Computed values

r2SCAN predicts that Sr2Ni2SnSi3 (space group Cm) (+1.5% axial strain in the [100] direction) has a longest Sr bond length in the first coordination shell of 3.679 angstrom and a mean strain normal to the load axis of -0.337 %. r2SCAN gives Sr4CrFeO6 (space group C2/m) (+1.6% uniaxial strain along [001]) a longest Sr bond length in the first coordination shell of 2.676 angstrom and a mean strain normal to the load axis of -0.353 %. r2SCAN predicts that Sr3C (space group Cmme) (at 1 GPa) has a longest Sr bond length in the first coordination shell of 4.431 angstrom and a volume change of -6.799 %. HSE06 predicts that Sr2Bi2O2Se3 (space group C2/m) (biaxially strained by -3% in the (001) plane) has a longest Sr bond length in the first coordination shell of 2.509 angstrom and a lattice strain perpendicular to the (001) planes of 1.974 %. r2SCAN predicts that Sr2Cu3O5 (space group Cmmm) (biaxially strained by +2% in the (010) plane) has a longest Sr bond length in the first coordination shell of 2.669 angstrom and a lattice strain perpendicular to the (010) planes of -1.341 %. HSE06 gives BaSrAl4S8 (space group C222) (biaxially strained by +1% in the (100) plane) a longest Sr bond length in the first coordination shell of 3.238 angstrom and a lattice strain perpendicular to the (100) planes of -0.303 %. r2SCAN predicts that SrPd5Ge2 (space group Immm) (+2.4% biaxial strain in the (001) plane) has a longest Sr bond length in the first coordination shell of 4.076 angstrom and a lattice strain perpendicular to the (001) planes of -2.449 %. r2SCAN gives SrAu2SnSe4 (space group I222) (at 2 GPa) a longest Sr bond length in the first coordination shell of 3.163 angstrom and a volume change of -6.481 %.